Relaxed structures from a DFT study of As on Si's site at the Si core of the 90° Shockley partial in SiC (F-43m)

They can include metastable forms and reference structures, such as a clean host or a free molecule. Learned potentials proposed many of the starting structures, and made any amorphous part.

The defect in the dipole's cell (AsC288Si287, charge +2, net moment 1 μB), relaxed in r2SCAN:
576
Lattice="15.0888 -15.1411 0.0158 16.9147 15.1411 -0.0209 0 0 12.3218" pbc="T T T"
C 8.443 -7.883 0.015
Si 15.607 -7.253 0.005
C 15.644 -5.363 0.006
C 20.928 -5.38 0.007
Si 22.701 -4.783 0.023
Si 6.6 -4.709 0.01
Si 12.09 -4.718 0.003
Si 17.432 -4.733 0.004
C 22.753 -2.9 0.024
C 27.846 -2.916 0.007
C 6.526 -2.808 0.004
C 12.189 -2.822 0.004
C 17.537 -2.845 0.002
Si 2.869 -2.205 0.009
Si 14.033 -2.199 0.005
C 2.62 -0.312 0.022
C 14.281 -0.314 0.01
Si 0.803 0.323 -0.002
Si 6.047 0.375 0.019
C 16.275 2.211 0
C 27.269 2.158 0.004
Si 18.081 2.842 -0.004
Si 29.042 2.83 -0.008
Si 12.829 2.903 0.001
C 18.153 4.733 0.001
C 23.549 4.681 0.028
C 12.866 4.765 0.006
Si 25.351 5.327 0.004
Si 14.632 5.38 0.003
Si 19.95 5.351 0.005
C 9.341 7.245 -0.002
C 14.636 7.255 0.006
C 19.966 7.251 0.002
Si 11.106 7.856 0.02
Si 16.401 7.886 0
Si 21.755 7.88 0.006
C 11.082 9.716 0.048
C 16.363 9.774 -0.004
C 21.731 9.787 -0.005
Si 12.828 10.357 0.006
Si 18.125 10.404 -0.008
C 18.031 12.297 -0.017
Si 14.47 12.907 -0.019
Si 10.919 0.504 0.136
Si 23.544 2.754 0.065
Si 24.524 -2.322 0.171
C 25.058 -0.499 0.606
Si 8.807 0.52 1.157
C 26.592 -0.493 1.316
C 13.054 -12.935 1.545
Si 14.811 -12.293 1.548
C 14.739 -10.405 1.547
C 20.034 -10.37 1.532
Si 16.503 -9.767 1.546
C 11.13 -7.886 1.546
C 16.492 -7.884 1.545
C 21.777 -7.882 1.539
Si 12.929 -7.255 1.547
Si 18.261 -7.248 1.544
C 12.965 -5.352 1.548
C 18.293 -5.369 1.544
C 7.549 -5.302 1.545
Si 20.067 -4.751 1.546
Si 9.365 -4.669 1.51
Si 14.772 -4.73 1.547
C 20.149 -2.869 1.541
C 14.877 -2.837 1.549
C 9.4 -2.726 1.456
Si 11.333 -2.158 1.531
Si 16.697 -2.205 1.54
C 22.171 -0.382 1.489
C 16.932 -0.319 1.528
Si 18.762 0.311 1.499
Si 30.172 0.312 1.509
C 3.264 2.229 1.53
C 13.642 2.221 1.543
C 18.959 2.198 1.529
C 8.45 2.325 1.463
Si 20.796 2.802 1.534
Si 4.98 2.911 1.508
Si 15.427 2.852 1.542
Si 10.206 2.959 1.523
C 15.494 4.737 1.543
C 20.846 4.708 1.543
C 26.244 4.665 1.538
C 10.22 4.8 1.539
Si 6.698 5.409 1.51
Si 11.993 5.387 1.545
Si 17.276 5.367 1.541
C 22.667 7.249 1.548
C 17.29 7.258 1.541
Si 13.75 7.875 1.548
Si 19.07 7.886 1.54
C 13.714 9.75 1.549
C 19.04 9.785 1.535
Si 15.463 10.395 1.536
Si 20.818 10.42 1.533
C 15.372 12.281 1.523
Si 17.108 12.928 1.521
C 16.893 14.821 1.515
Si 11.13 -9.805 1.551
Si 23.548 -7.288 1.551
Si 7.544 -7.241 1.557
C 23.543 -5.444 1.56
Si 25.293 -4.835 1.626
C 3.824 -2.818 1.552
Si 21.925 -2.271 1.554
Si 26.966 -2.329 1.555
Si 5.605 -2.169 1.563
C 5.335 -0.272 1.594
C 11.729 -0.297 1.598
Si 3.459 0.348 1.551
Si 13.494 0.334 1.565
Si 26.268 2.725 1.551
Si 22.654 5.323 1.567
C 11.989 7.245 1.557
C 25.264 -2.994 1.715
C 24.385 2.107 1.656
Si 23.92 0.232 1.869
C 9.022 -0.267 2.908
Si 8.575 -2.123 3.027
C 29.281 -0.336 3.009
Si 21.341 0.268 3.019
Si 27.4 0.265 2.962
Si 7.592 2.955 3.011
C 7.582 4.799 3.046
C 15.718 -12.926 3.086
Si 17.46 -12.279 3.088
C 12.051 -10.422 3.087
C 17.397 -10.401 3.085
Si 13.832 -9.781 3.086
Si 19.147 -9.756 3.08
C 8.442 -7.886 3.095
C 13.823 -7.887 3.085
C 19.133 -7.889 3.083
Si 15.607 -7.255 3.085
Si 20.896 -7.27 3.081
Si 10.235 -7.235 3.083
C 15.645 -5.366 3.084
C 20.904 -5.416 3.086
C 10.255 -5.302 3.071
Si 22.67 -4.843 3.093
Si 6.649 -4.658 3.09
Si 12.081 -4.707 3.087
Si 17.432 -4.735 3.083
C 22.676 -3.019 3.09
C 27.849 -2.903 3.102
C 12.16 -2.805 3.097
C 17.534 -2.848 3.081
C 6.642 -2.683 3.086
Si 2.866 -2.206 3.085
Si 14.025 -2.193 3.091
Si 19.326 -2.223 3.078
C 2.634 -0.309 3.081
C 14.288 -0.309 3.112
C 19.545 -0.336 3.057
Si 0.819 0.325 3.067
Si 16.105 0.324 3.086
Si 10.858 0.367 3.099
C 11.008 2.245 3.062
C 16.282 2.211 3.079
C 21.658 2.155 3.096
C 27.245 2.163 3.064
C 5.839 2.335 3.062
Si 18.088 2.84 3.074
Si 29.031 2.819 3.059
Si 12.795 2.862 3.078
C 12.845 4.738 3.085
C 18.158 4.734 3.079
C 23.546 4.68 3.128
Si 25.352 5.323 3.086
Si 9.347 5.407 3.075
Si 14.622 5.366 3.083
Si 19.957 5.354 3.082
C 14.629 7.245 3.086
C 9.338 7.254 3.083
C 19.976 7.262 3.079
Si 11.11 7.851 3.103
Si 16.397 7.882 3.081
Si 21.77 7.896 3.084
C 11.091 9.701 3.13
C 16.361 9.77 3.076
C 21.761 9.824 3.074
Si 12.828 10.36 3.095
Si 18.123 10.403 3.072
C 18.029 12.295 3.062
Si 14.465 12.916 3.055
Si 5.961 0.503 3.16
Si 23.533 2.755 3.185
Si 24.357 -2.347 3.268
C 23.844 -0.514 3.732
Si 8.172 0.529 4.333
C 22.304 -0.502 4.405
C 26.735 -0.38 4.547
C 13.04 -12.938 4.62
Si 14.805 -12.298 4.624
C 14.735 -10.409 4.627
C 20.035 -10.367 4.627
Si 11.148 -9.782 4.628
Si 16.501 -9.771 4.625
C 11.139 -7.873 4.622
C 16.489 -7.887 4.625
C 21.779 -7.879 4.622
Si 18.258 -7.253 4.622
Si 23.549 -7.278 4.639
Si 7.543 -7.242 4.636
Si 12.934 -7.249 4.624
C 12.97 -5.352 4.622
C 18.287 -5.376 4.624
C 23.545 -5.427 4.646
C 7.549 -5.306 4.631
Si 20.061 -4.765 4.623
Si 9.363 -4.672 4.623
Si 14.775 -4.731 4.624
C 20.135 -2.893 4.622
C 3.814 -2.83 4.62
C 14.883 -2.841 4.624
C 9.395 -2.732 4.62
Si 21.907 -2.328 4.612
Si 26.96 -2.271 4.632
Si 5.586 -2.174 4.62
Si 16.699 -2.205 4.621
C 16.935 -0.319 4.621
Si 3.422 0.349 4.627
Si 13.44 0.344 4.646
Si 18.742 0.315 4.603
Si 30.15 0.31 4.567
C 3.263 2.232 4.615
C 13.633 2.223 4.621
C 18.947 2.204 4.617
C 8.439 2.325 4.561
Si 15.426 2.849 4.618
Si 20.776 2.817 4.621
Si 26.339 2.805 4.636
Si 4.982 2.915 4.622
Si 10.208 2.918 4.603
C 15.492 4.735 4.622
C 20.839 4.718 4.627
C 26.28 4.711 4.621
C 10.215 4.773 4.612
Si 22.647 5.335 4.649
Si 6.701 5.409 4.595
Si 11.989 5.377 4.628
Si 17.276 5.365 4.62
C 11.987 7.238 4.639
C 17.29 7.256 4.62
C 22.664 7.256 4.63
Si 13.75 7.87 4.628
Si 19.07 7.882 4.619
C 13.717 9.743 4.628
C 19.039 9.78 4.612
Si 15.462 10.396 4.615
Si 20.815 10.413 4.612
C 15.372 12.286 4.601
Si 17.109 12.929 4.599
C 16.893 14.823 4.579
Si 25.302 -4.824 4.684
C 25.279 -2.974 4.74
Si 11.293 -2.159 4.651
C 5.215 -0.29 4.66
C 11.557 -0.269 4.692
C 24.558 2.141 4.741
Si 24.988 0.259 4.954
C 7.822 -0.286 5.995
Si 21.514 0.259 6.049
Si 8.325 -2.155 6.103
C 19.632 -0.339 6.103
C 29.363 -0.339 6.123
Si 27.567 0.264 6.08
C 21.69 2.157 6.138
C 5.879 2.256 6.147
Si 7.589 2.952 6.114
C 7.58 4.796 6.131
C 18.034 12.299 6.143
Si 14.471 12.908 6.142
C 15.713 -12.926 6.165
Si 17.454 -12.278 6.167
C 12.055 -10.414 6.17
C 17.397 -10.397 6.166
Si 13.834 -9.777 6.169
Si 19.146 -9.739 6.16
C 8.443 -7.883 6.177
C 13.823 -7.882 6.167
C 19.139 -7.871 6.163
Si 15.607 -7.253 6.166
Si 10.24 -7.244 6.164
Si 20.907 -7.249 6.162
C 15.644 -5.363 6.166
C 20.928 -5.38 6.167
C 10.27 -5.327 6.151
Si 22.701 -4.783 6.184
Si 6.601 -4.711 6.17
Si 12.09 -4.718 6.162
Si 17.432 -4.733 6.164
C 22.753 -2.9 6.185
C 27.847 -2.916 6.168
C 6.528 -2.81 6.163
C 12.191 -2.823 6.16
C 17.537 -2.845 6.162
Si 2.876 -2.206 6.165
Si 14.034 -2.199 6.163
Si 19.337 -2.22 6.154
C 2.637 -0.311 6.175
C 14.286 -0.314 6.163
Si 0.808 0.325 6.153
Si 16.094 0.324 6.152
Si 6.061 0.374 6.169
C 16.276 2.211 6.159
C 27.269 2.158 6.165
C 11.071 2.349 6.156
Si 18.081 2.842 6.156
Si 23.544 2.754 6.226
Si 29.042 2.83 6.152
Si 12.831 2.904 6.162
C 18.153 4.733 6.162
C 23.549 4.681 6.189
C 12.867 4.766 6.167
Si 25.351 5.327 6.165
Si 9.348 5.398 6.151
Si 14.633 5.381 6.164
Si 19.95 5.351 6.165
C 9.341 7.246 6.159
C 14.637 7.256 6.167
C 19.966 7.252 6.163
Si 11.107 7.857 6.181
Si 16.402 7.887 6.161
Si 21.755 7.88 6.167
C 11.082 9.717 6.209
C 16.364 9.775 6.156
C 21.732 9.787 6.156
Si 12.828 10.357 6.167
Si 18.127 10.405 6.152
Si 24.524 -2.322 6.331
Si 10.925 0.507 6.296
C 25.058 -0.499 6.767
Si 8.822 0.518 7.345
C 26.592 -0.493 7.476
C 9.409 -2.731 7.614
C 8.452 2.325 7.632
C 13.055 -12.935 7.704
Si 14.811 -12.293 7.708
C 14.739 -10.405 7.707
C 20.034 -10.366 7.693
Si 11.13 -9.805 7.712
Si 16.503 -9.767 7.706
C 11.13 -7.886 7.707
C 16.492 -7.884 7.705
C 21.777 -7.878 7.7
Si 12.929 -7.254 7.708
Si 23.548 -7.286 7.712
Si 7.544 -7.239 7.719
Si 18.261 -7.248 7.704
C 12.965 -5.351 7.708
C 18.292 -5.369 7.704
C 23.543 -5.443 7.721
C 7.55 -5.299 7.707
Si 20.067 -4.751 7.707
Si 9.368 -4.669 7.671
Si 14.772 -4.73 7.707
C 20.149 -2.869 7.701
C 3.823 -2.819 7.712
C 14.876 -2.836 7.709
Si 21.925 -2.271 7.715
Si 26.966 -2.328 7.715
Si 5.605 -2.181 7.72
Si 11.341 -2.157 7.688
Si 16.697 -2.204 7.701
C 22.171 -0.382 7.65
C 5.304 -0.278 7.738
C 11.75 -0.299 7.75
C 16.932 -0.318 7.688
Si 13.504 0.332 7.72
Si 18.761 0.311 7.66
Si 30.173 0.313 7.667
Si 3.45 0.35 7.718
C 3.261 2.23 7.692
C 13.646 2.221 7.703
C 18.959 2.199 7.69
Si 26.268 2.726 7.712
Si 20.796 2.803 7.695
Si 4.971 2.917 7.663
Si 15.429 2.852 7.702
Si 10.211 2.958 7.688
C 15.495 4.737 7.704
C 20.846 4.708 7.704
C 26.244 4.666 7.699
C 10.221 4.8 7.701
Si 22.654 5.324 7.728
Si 6.697 5.414 7.669
Si 11.995 5.388 7.707
Si 17.277 5.367 7.702
C 11.99 7.246 7.718
C 17.29 7.259 7.702
C 22.667 7.25 7.71
Si 13.75 7.876 7.709
Si 19.071 7.886 7.701
C 13.715 9.751 7.71
C 19.04 9.785 7.696
Si 15.463 10.395 7.697
Si 20.817 10.418 7.694
C 15.373 12.281 7.683
Si 17.109 12.928 7.681
C 16.897 14.821 7.671
Si 25.293 -4.834 7.787
C 24.385 2.107 7.817
C 25.264 -2.993 7.876
Si 23.92 0.232 8.03
C 9.091 -0.272 9.067
Si 27.401 0.265 9.122
C 15.715 -12.926 9.247
C 12.051 -10.422 9.248
C 17.395 -10.4 9.246
Si 13.832 -9.781 9.247
Si 19.144 -9.752 9.241
C 13.823 -7.886 9.246
C 19.132 -7.887 9.243
Si 15.607 -7.254 9.245
Si 20.895 -7.267 9.242
Si 10.236 -7.235 9.244
C 15.645 -5.365 9.245
C 20.904 -5.415 9.247
C 10.256 -5.302 9.232
Si 12.082 -4.707 9.248
Si 17.432 -4.734 9.244
C 17.534 -2.848 9.242
C 6.643 -2.665 9.25
Si 2.862 -2.206 9.246
Si 19.326 -2.223 9.239
Si 8.601 -2.115 9.187
C 2.622 -0.309 9.242
C 19.544 -0.336 9.218
C 29.283 -0.336 9.168
Si 0.814 0.325 9.228
Si 16.105 0.325 9.247
Si 21.34 0.268 9.18
C 11.016 2.24 9.222
C 16.284 2.212 9.24
C 27.245 2.163 9.224
C 5.833 2.382 9.23
Si 18.088 2.84 9.235
Si 29.031 2.819 9.219
Si 12.798 2.86 9.238
Si 7.602 2.979 9.17
C 12.847 4.737 9.245
C 18.159 4.734 9.24
C 7.582 4.813 9.207
Si 25.352 5.323 9.247
Si 9.35 5.413 9.236
Si 14.622 5.365 9.244
Si 19.957 5.354 9.243
C 14.629 7.245 9.247
C 9.34 7.258 9.244
C 19.977 7.262 9.241
Si 16.397 7.881 9.242
Si 21.771 7.897 9.245
C 16.36 9.77 9.237
C 21.762 9.826 9.235
Si 18.122 10.402 9.234
C 18.027 12.294 9.223
Si 14.465 12.917 9.215
Si 17.456 -12.278 9.25
C 8.442 -7.886 9.256
Si 22.67 -4.842 9.254
Si 6.651 -4.653 9.253
C 22.676 -3.018 9.251
C 27.85 -2.902 9.263
C 12.162 -2.804 9.258
Si 14.026 -2.192 9.253
C 14.29 -0.308 9.273
Si 10.881 0.352 9.253
C 21.658 2.156 9.258
Si 23.533 2.755 9.346
C 23.546 4.68 9.289
Si 11.111 7.853 9.264
C 11.092 9.702 9.291
Si 12.828 10.36 9.255
Si 24.357 -2.346 9.429
As 6.075 0.486 9.358
C 23.844 -0.513 9.893
Si 8.212 0.518 10.467
C 22.304 -0.502 10.566
C 26.736 -0.38 10.707
Si 30.149 0.31 10.729
C 8.434 2.322 10.711
C 16.89 14.823 10.741
C 13.039 -12.938 10.782
Si 14.804 -12.298 10.786
C 14.735 -10.409 10.788
C 20.031 -10.359 10.79
Si 11.148 -9.782 10.789
Si 16.5 -9.77 10.787
C 11.14 -7.873 10.784
C 16.489 -7.886 10.786
C 21.778 -7.876 10.783
Si 18.257 -7.252 10.784
Si 23.549 -7.276 10.8
Si 7.543 -7.241 10.797
Si 12.935 -7.249 10.786
C 12.97 -5.351 10.784
C 18.287 -5.376 10.785
C 23.545 -5.426 10.807
C 7.549 -5.303 10.792
Si 20.061 -4.764 10.785
Si 25.302 -4.823 10.845
Si 9.364 -4.672 10.784
Si 14.775 -4.73 10.785
C 20.135 -2.893 10.783
C 3.806 -2.835 10.783
C 14.882 -2.84 10.787
C 9.4 -2.735 10.783
Si 21.907 -2.328 10.773
Si 26.96 -2.271 10.793
Si 5.572 -2.178 10.79
Si 11.298 -2.158 10.814
Si 16.698 -2.205 10.783
C 5.153 -0.29 10.847
C 16.933 -0.319 10.784
Si 3.397 0.343 10.797
Si 13.442 0.344 10.811
Si 18.741 0.315 10.765
C 3.255 2.231 10.777
C 13.635 2.223 10.783
C 18.947 2.204 10.779
Si 15.427 2.849 10.779
Si 20.776 2.817 10.782
Si 26.339 2.805 10.797
Si 4.965 2.927 10.793
Si 10.208 2.913 10.759
C 15.493 4.735 10.783
C 20.839 4.718 10.788
C 26.28 4.71 10.782
C 10.214 4.769 10.771
Si 22.647 5.335 10.81
Si 6.698 5.414 10.758
Si 11.989 5.376 10.788
Si 17.276 5.364 10.781
C 11.987 7.237 10.8
C 17.289 7.255 10.781
C 22.664 7.256 10.791
Si 13.749 7.869 10.788
Si 19.069 7.881 10.781
C 13.717 9.742 10.789
C 19.036 9.778 10.773
Si 15.462 10.395 10.776
Si 20.812 10.411 10.774
C 15.37 12.285 10.762
Si 17.107 12.929 10.76
C 25.279 -2.973 10.901
C 11.57 -0.269 10.858
C 24.558 2.141 10.902
Si 24.989 0.259 11.114
C 7.817 -0.283 12.115
Si 21.514 0.259 12.21
Si 27.567 0.263 12.241
C 15.71 -12.927 12.328
Si 17.451 -12.279 12.33
C 12.054 -10.414 12.331
C 17.396 -10.396 12.328
Si 13.834 -9.777 12.33
Si 19.144 -9.736 12.325
C 13.823 -7.882 12.328
C 19.138 -7.869 12.325
Si 10.24 -7.244 12.325
Si 20.907 -7.249 12.325
C 10.27 -5.327 12.313
Si 8.322 -2.155 12.256
Si 19.337 -2.22 12.315
C 19.632 -0.339 12.264
C 29.363 -0.339 12.285
Si 16.092 0.324 12.317
C 21.69 2.157 12.299
C 5.875 2.258 12.3
C 11.069 2.347 12.316
Si 7.586 2.95 12.269
C 7.579 4.795 12.289
Si 9.347 5.396 12.31
